{"formula": "NiSi2", "sg": "Fm-3m", "case": "antisite disorder, long-range order parameter 0.74, where 1 is ordered and 0 random", "xc": "PBEsol", "smallest nearest-neighbour separation between nickel atoms [Å]": 2.37, "minimum interatomic distance r_min for Ni-Si pairs [Å]": 2.17, "smallest nearest-neighbour separation between silicon atoms [Å]": 2.26}